{"compound": "TlBi2GaO6", "space_group": "R3", "method": "r2SCAN", "energy above hull (E_hull) [meV/atom]": 70, "energy of cohesion [eV per atom]": 3.95, "D_calc [g/cm3]": 9.42, "SOC-corrected formation energy [eV per atom]": -1.196}